{"compound": "ZrO2", "space_group": "P42/nmc, No. 137", "system": "5 GPa", "method": "DD-RSH-CAM", "calculated band gap [eV]": 6.68, "experiment": "ZrO2 (tetragonal, P42/nmc) at ambient pressure: band gap 5.8 eV"}
{"compound": "TiPdAuIn", "space_group": "F-43m, No. 216", "system": "fixed TiPdCuIn cell", "method": "BEEF-vdW", "calculated band gap [eV]": 0.00}